Calculations on trigonal AlGeO3 (space group P-31m) with r²SCAN+rVV10 yield a hole mass in the heaviest direction of 1.90 mₑ, a holes' distance to the next band at their edge of 0.81 eV, a holes' least distance to the next band, among the states near their edge of 0.71 eV and a distance from the holes' edge to the other spin's of 0.00 eV.
Experimentally, Mg(NO3)2 (Pa-3) has a density of 2.3 g/cm³ (cubic, 298 K). Calculations on cubic Mg(NO3)2 (space group Pa-3) with hybrid DFT (HSE06) yield a calculated least direct gap of 6.02 eV, a density of 2.25 g/cm³ and an energy above competing phases of -187 meV/atom.
With the study of adsorption in HSE06 (starting from r²SCAN's structures), we obtain for the (001) surface plane of monoclinic Li2Cd3O4 (space group C2/m) (remark: at this coverage) an adsorption energy of H by HSE06 of -0.11 eV.
With DFT (r2SCAN), we obtain for orthorhombic Sc4Ni3Ir (space group Pmmm) a shear modulus of 55 GPa and a Young's modulus of 145 GPa.
Calculations on monoclinic RbNdW2O8 (space group C2/c) with DD-r²SCANH (remark: 4f levels left out) yield an excess of the least direct gap over the band gap by DD-r2SCANH of 0.02 eV.
Calculations on Fe7Al12 (space group P-1) with DFT (r2SCAN) yield a volume of 14 Å³/atom.
With DFT (r2SCAN), we obtain for tetragonal MgNi4Zn8 (space group I4/mmm) a density of 7.46 g/cm³, an energy above competing phases of 15 meV/atom, a cohesive energy of 2.67 eV/atom and a states at Fermi level of 0.38 per eV per atom.
With r²SCAN+rVV10, we obtain for delta-NbNi3 a bulk modulus of 238 GPa.
With DFT (r2SCAN), we obtain for the (131) surface plane of orthorhombic Pd4Te (space group Fdd2) a surface energy of 1.1 J/m2.
With DFT (r2SCAN), we obtain for RbAgZrS3 (space group P21/m) a formation energy of -1.4 eV/atom.
Calculations on the (011) surface plane of orthorhombic Ti5Ru6Al (space group Immm) with DFT (r2SCAN) yield a surface energy of 2.9 J/m2.
With DFT (r2SCAN), we obtain for NiAs-type LaI a density of 6.59 g/cm³, an energy above competing phases of -7 meV/atom, a cohesive energy of 3.85 eV/atom and a states at Fermi level of 0.45 per eV per atom.